MACE-MPA-0 (machine-learned potential) gives a neutral O vacancy in La6In2NO (space group Fm-3m) (40-atom cell, from the pure elements) an E$_{form}$ of 6.59 eV.

DFT-HSE06 predicts that SrBiO$_{3}$ (space group R3, No. 146) has a calculated maximum bandgap in the neighbourhood of the Fermi energy of 2.861 eV and a calculated energy separation between the highest filled and lowest empty states of 2.861 eV.

DFT-PBEsol gives the (100) surface of Ba2CoB2O6 (space group C2/m) (8.3 Å film) (remark: not the ground state) an EA of 2.53 eV.

r²SCAN+D4 predicts that a neutral Bi antisite on the Cu site (Bi$_{\mathrm{Cu}}$) in Cs$_{5}$CuBi$_{2}$ (space group R$\bar{3}$m, No. 166) (32-atom cell) has a calculated energy separation between the highest filled and lowest empty states of 0.000 eV.

DFT-PBEsol gives a B substitutional on C (B$_{\mathrm{C}}$) in Mn$_{3}$SnC (space group Pm$\bar{3}$m, No. 221) (1 in 7) a unit-cell parameter a of 3.850 Å, a mean dopant-site bond length (CN = 6) of 1.978 Å and a per-atom volume change ΔV/V$_{0}$ of 0.795 %.

DFT-HSE06 predicts that a Se substitutional on S (Se$_{\mathrm{S}}$) (site 2 of 3) in a sheet of W$_{2}$S$_{3}$Te (4.17% Se) has a calculated maximum bandgap in the neighbourhood of the Fermi energy of 2.102 eV and a calculated energy separation between the highest filled and lowest empty states of 2.102 eV.

DFT-r2SCAN gives TaMoRuCo$_{4}$Rh (space group Amm2, No. 38) a mean atomic volume of 12.4 Å^3/atom.

optB86b-vdW predicts that VCr$_{2}$Mn (space group I4/mmm, No. 139) has a N(E) within ~0.4 eV of E$_{F}$ of 0.806 states/eV per atom.

PET-OMat-S (machine-learned potential) gives In$_{2}$ZrTe$_{3}$ (space group C2/m, No. 12) a mean atomic volume of 32.3 Å^3/atom.

HSE12 gives Cu$_{2}$HgSnSe$_{2}$S$_{2}$ (space group Fmm2, No. 42) a calculated bandgap energy of 0.86 eV.

DFT-PBEsol gives the (100) facet of Co$_{5}$NiAl$_{6}$ (space group P2/m, No. 10) (18.0 Å film) a surface formation energy of 2.24 J/m².

DFT-PBEsol predicts that a Li substitutional on Zn (Li$_{\mathrm{Zn}}$) in Mg$_{6}$ZnAl (space group C2/m, No. 12) (1 in 4) has an energy of substitution of -0.09 eV.

DFT (LDA) predicts that the (11$\bar{2}$0) facet of ScMoC$_{2}$ (space group P6$_{3}$/mmc, No. 194) (7.8 Å film) (remark: doubtful: it includes the strain energy of another functional's geometry) has a surface formation energy of 3.13 J/m².

DFT-HSE06 predicts that a N substitutional on O (N$_{\mathrm{O}}$) (site 2 of 2) in Ca$_{3}$RuO$_{6}$ (space group R$\bar{3}$, No. 148) (1 in 24) has a calculated energy separation between the highest filled and lowest empty states of 1.014 eV, a net spin magnetic moment per cell of 7 μB and a maximum spin magnetic moment on a single atom of 1.441 μB.

vdW-DF-cx predicts that a Te substitutional on Se (Te$_{\mathrm{Se}}$) (3-fold site) in LaZr$_{4}$Se$_{8}$ (space group R$\bar{3}$m, No. 166) (1 in 16) has a N(E) within ~0.4 eV of E$_{F}$ of 0.448 states/eV per atom.

SCAN gives ScGeBiTe$_{4}$ (space group R3m, No. 160) a reciprocal of the direction-averaged inverse hole effective mass of 0.316 mₑ.